With r2SCAN+rVV10, we obtain for the reaction As-As + HCl → As-Cl + H-As of one molecule with one As-As bond in a-As₂Se₃ (at one 2.55 Å bond picked for a low transition state, with the attacked As bonded to 2 Se and 1 As, and the leaving As to 1 Se and 2 As at angles of 85° and 101° to the bond) (remark: a learned potential made the glass) a zero-point vibrational energy correction for the pre-reactive complex with respect to the separated molecule and glass of 0.03 eV and a zero-point vibrational energy correction to the reaction energy (isolated molecule and bare glass as reactants) of 0.05 eV. Calculations on the reaction Si-Si + H2 → Si-H + H-Si of one molecule with one Si-Si bond in non-crystalline SiOₓ of composition x = 1.5 (Si₄₄O₆₆ cell) (at one 2.41 Å bond picked as typical, with the attacked Si bonded to 4 Si, and the leaving Si to 2 O and 2 Si at angles of 102°, 110° and 118° to the bond) with r2SCAN+rVV10 (remark: the glass is a bond-switching model) yield a zero-point vibrational energy correction for the pre-reactive complex with respect to the separated molecule and glass of 0.04 eV and a zero-point vibrational energy correction to the reaction energy (isolated molecule and bare glass as reactants) of 0.19 eV. Calculations on the reaction Si-O + HBr → Si-Br + H-O of one molecule with one Si-O bond in amorphous organosilicate dielectric (SiCOH) averaging 0.33 methyl groups per silicon atom (simulated as Si₃₀C₁₀O₅₅H₃₀) (at one 1.62 Å bond picked as typical, with the attacked Si bonded to 4 O, and the leaving O to 2 Si at an angle of 137° to the bond) with r2SCAN+rVV10 (remark: the glass is a bond-switching model) yield a zero-point vibrational energy correction for the pre-reactive complex with respect to the separated molecule and glass of 0.05 eV. With r2SCAN+rVV10, we obtain for the reaction In-O + NH3 → In-NH2 + H-O of one molecule with one In-O bond in a-In₂O₃ (at one 2.16 Å bond picked as typical, with the attacked In bonded to 6 O, and the leaving O to 4 In at angles of 100°, 110° and 127° to the bond) (remark: a learned potential made the glass; other bonds change too) a zero-point vibrational energy correction for the pre-reactive complex with respect to the separated molecule and glass of 0.17 eV, a ΔE_ZPE at the TS (vs. free gas + empty glass) of 0.02 eV and a zero-point vibrational energy correction to the reaction energy (isolated molecule and bare glass as reactants) of 0.14 eV. With r2SCAN+rVV10, we obtain for the reaction Ge-Se + HF → Ge-F + H-Se of one molecule with one Ge-Se bond in amorphous GeSe (at one 2.37 Å bond picked as typical, with the attacked Ge bonded to 2 Se and 2 Ge, and the leaving Se to 2 Ge at an angle of 107° to the bond) (remark: a learned potential made the glass; other bonds change too) a zero-point vibrational energy correction for the pre-reactive complex with respect to the separated molecule and glass of 0.04 eV. With r2SCAN+rVV10, we obtain for the reaction La-O + NH3 → La-NH2 + H-O of one molecule with one La-O bond in amorphous La2Si2O7 (at one 2.64 Å bond picked as typical, with the attacked La bonded to 8 O, and the leaving O to 1 Si and 3 La at angles of 94°, 98° and 113° to the bond) (remark: a learned potential made the glass) a zero-point vibrational energy correction for the pre-reactive complex with respect to the separated molecule and glass of 0.14 eV. With r2SCAN+rVV10, we obtain for the reaction Ge-Se + H2 → Ge-H + H-Se of one molecule with one Ge-Se bond in amorphous GeSe2 (at one 2.36 Å bond picked as typical, with the attacked Ge bonded to 4 Se, and the leaving Se to 2 Ge at an angle of 102° to the bond) (remark: a learned potential made the glass) a zero-point vibrational energy correction for the pre-reactive complex with respect to the separated molecule and glass of 0.09 eV, a ΔE_ZPE at the TS (vs. free gas + empty glass) of 0.06 eV and a zero-point vibrational energy correction to the reaction energy (isolated molecule and bare glass as reactants) of 0.13 eV. With r2SCAN+rVV10, we obtain for the reaction Ca-O + H2 → Ca-H + H-O of one molecule with one Ca-O bond in a-CaMgSi₂O₆ (at one 2.36 Å bond picked as typical, with the attacked Ca bonded to 6 O, and the leaving O to 1 Si, 1 Mg and 1 Ca at angles of 104° and 129° to the bond) (remark: a learned potential made the glass) a zero-point vibrational energy correction for the pre-reactive complex with respect to the separated molecule and glass of 0.14 eV. With r2SCAN+rVV10, we obtain for the reaction Si-O + HBr → Si-Br + H-O of one molecule with one Si-O bond in amorphous SiOCN containing 11 atomic percent hydrogen (modeled as Si₄₀O₄₀N₁₈C₁₀H₁₄) (at one 1.63 Å bond picked for a low transition state, with the attacked Si bonded to 4 O, and the leaving O to 2 Si at an angle of 144° to the bond) (remark: the glass is a bond-switching model) a zero-point vibrational energy correction for the pre-reactive complex with respect to the separated molecule and glass of 0.04 eV and a zero-point vibrational energy correction to the reaction energy (isolated molecule and bare glass as reactants) of 0.14 eV.